Simulation summary

BeZn₅SSe₅ (space group Pm), at 0.5 GPa
functional: PBEsol
static relative permittivity: 9.7

CuAg₂SnTe₄ (space group I-42m)
functional: HSE06
density of states within about 0.2 eV of the Fermi energy: 0.429 states/eV per atom